Calculated properties

Crystal; Space group; Case; Method; Remark; Result
the gas-phase abstraction MoH2Cp2 + CH3 → MoHCp2 + CH4; -; -; transition-state theory with Eckart tunneling on ωB97M-V//ωB97X-D3(BJ); not checked against measurements; "log10 of the per-collision reaction probability at 100 °C in the high-pressure limit -4.0; log10 of the per-collision reaction probability at 200 °C in the high-pressure limit -3.8; log10 of the per-collision reaction probability at 300 °C in the high-pressure limit -3.6; log10 of the per-collision reaction probability at 400 °C in the high-pressure limit -3.5"
α-cristobalite SiO2(101) with 4.9 single silanols per nm²; -; reaction O-H* + HfCl4 → O-HfCl3* + HCl (first ligand exchange), 1.63 nm² cell; HSE06-D3(BJ)//r2SCAN+rVV10; not checked against measurements; "energy of adsorption before reaction, with negative values for bound states -1.22 eV; energy of reaction between isolated reactants and isolated products -0.73 eV"
Mo; Im-3m; interstitial Cl at the 1/2⟨111⟩ screw dislocation, Burgers vector 1/2⟨111⟩, line along ⟨111⟩, one defect per 8.1 Å of line; GGA-PBEsol; -; "shortest interatomic distance to Cl in the bulk crystal 2.15 Å; Löwdin atomic charge on Cl (bulk) 0.50 e"
Zr-O bond breaking by HF(aq) plus H3O⁺(aq) in ZrO2 modeled as a ZrF3-OZr(OH)3 cluster; -; reactants plus 3 explicit H2O, preformed etchant complex conc. 1 M, incoming group attaches to the metal first; ωB97M-V/SMD//B3LYP-D4; "this method missed its lab check; the change with temperature is unreliable; the metal has fewer neighbors than in many solids, so may react far more easily than its film; the metal may hold too few waters; ωB97M-V's barriers on metals are below measured ones; forms with a further bridge, which can be much lower, were left out"; "maximum Gibbs energy rise from the reactants or any minimum to a later transition state at 80 °C 60.1 kJ/mol; log10 of the Eyring rate constant per bond (s⁻¹) at 80 °C and 1 M preassociated etchant 4.0"
amorphous In-Ga oxide (In:Ga = 3:1); -; "O atom (bonded to 1 In and 2 Ga; 2.49 Å from the defect) at interstitial H (charge +1; as a hydroxyl; nearest metals In at 2.6 Å, In at 2.6 Å, Ga at 2.8 Å, In at 2.8 Å and In at 3.2 Å)"; r²SCAN; "such values missed their lab check; a learned potential made the glass; includes a lasting rearrangement of the glass"; "¹⁷O C_Q 5.77 MHz; asymmetry parameter of the nuclear quadrupole interaction 0.66"
gaseous GeO2⁺; -; doublet, cation of: germanium dioxide; ωB97X-D3(BJ); -; ZPE 0.134 eV
Si0.5Ge0.5(100)-(2×1), with one Cl on each dimer atom; -; BCl3 adsorbed, 1.22 nm² cell, gas at 10 Pa; transition-state theory on ωB97M-V//r2SCAN+rVV10; "not checked against measurements; one random arrangement of the alloy"; log10 θ_eq of the intact molecule at 250 °C, neglecting reactions -9.2
gas-phase reaction Ru(cyclo[CHCHCHCHN])(EtCp) + SiH(NH2)3 → RuH(cyclo[CHCHCHCHN]) + Si(NH2)3(cyclo[C(CH2CH3)CHCHCHCH]); -; "second reactant: a molecular model of a hydride on nitride; surface modeled: silicon nitride"; transition-state theory with Eckart tunneling on ωB97M-V//ωB97X-D3(BJ); "not checked against measurements; in ωB97M-V at 300 °C it's limited by the products' separation, so only an upper bound; another of the model's groups binds in the highest saddle, which may lie too low"; "log10 rate constant (cm3 molecule-1 s-1, 100 °C, high-P limit) -56.6; log10 rate constant (cm3 molecule-1 s-1, 200 °C, high-P limit) -46.4; log10 rate constant (cm3 molecule-1 s-1, 300 °C, high-P limit) -39.7; log10 rate constant (cm3 molecule-1 s-1, 400 °C, high-P limit) -34.9"